Q: What does HSE06 hybrid DFT give for an As vacancy with added 2 H near the interface of Al2O3 on cation-terminated In0.5Ga0.5As(001) (2.0 Å into the In0.5Ga0.5As from interface 1, the upper cation-terminated (001) face of In0.5Ga0.5As against Al2O3) (remark: one site in one model; includes a wider rearrangement of the stack; not checked against measurements)?
A: The binding energy (positive if bound) relative to 2 separate atoms of interstitial H 7.3 Å into the In0.5Ga0.5As (Fermi level at mid-gap of In0.5Ga0.5As) is 1.73 eV and the binding energy (positive if bound) relative to 2 separate atoms of interstitial H 7.3 Å into the In0.5Ga0.5As (Fermi level at the CBM of In0.5Ga0.5As) is 2.25 eV.